DFT results

transition-state theory with Eckart tunneling on PBE0-D3(BJ)//ωB97X-D3(BJ) run on the gas-phase abstraction MoO2F2 + H → MoO2F + HF (remark: not checked against measurements) finished: log10 of the rate constant in cm³ molecule⁻¹ s⁻¹ (100 °C, high-pressure limit) = -18.1, log10 of the rate constant in cm³ molecule⁻¹ s⁻¹ (200 °C, high-pressure limit) = -16.6, log10 of the rate constant in cm³ molecule⁻¹ s⁻¹ (300 °C, high-pressure limit) = -15.5, log10 of the rate constant in cm³ molecule⁻¹ s⁻¹ (400 °C, high-pressure limit) = -14.8
r²SCAN+rVV10 on rescaled rev-vdW-DF2 geometries run on Al-terminated Al₃Ti(110) surface with one Al atom at 1.1 Å depth replaced by N, N relaxes off the site (remark: the same calculation in rev-vdW-DF2 missed its lab check on pure metals; metastable, as a structure with a displaced host atom lies lower) finished: substitution energy (N taken from gaseous NH3 minus 3/2 H2, Al returned to solid Al) = 1.51 eV, segregation energy (from the like site 4.0 Å deep, negative if this site is favored) = 0.21 eV